Simulation summary

Q: What does DFT-HSE06 give for Al6 As1 In1 P6 [R3m, no. 160] (at the lattice parameters of GaAl6P6As)?
A: The lowest zone-centre optic mode frequency (negative when imaginary) is 43.14 1/cm.

Task: estimate the PBEsol+DMFT result for TaVMn [Imma].
Answer: maximum long-time d-shell magnetic moment in the paramagnetic phase 0.514 μB, largest unscreened (instantaneous) d-shell local moment 2.045 μB and quasiparticle mass enhancement 1/Z 1.419

Q: What does vdW-DF3-opt1 give for AgCu2Al [P4/mmm]?
A: The cell volume per atom is 13.5 Å³ per atom.

Q: What does DFT-r2SCAN give for Zr2Co2Sn [Cmmm]?
A: The heat of formation is -0.35 eV per atom.